Simulation summary

When a nanosheet of SnPtSSe₃ [Cm] (number of layers: 1) is calculated with rev-vdW-DF2, the enthalpy of formation is -0.3 eV atom⁻¹.
When the Ti₆RuFe (100) surface [I4/mmm] (4.2 Å thick layer) is calculated with PBEsol, the calculated band gap is 0.0 eV.
We ran PBEsol on the Ti₂WRu (110) surface [P4/mmm] (4.3 Å thick layer) and found that its work function φ is 4.2 eV.
We ran HSE06 on Nb₂WSi₆ [C222] and found that its calculated band gap is 0.0 eV.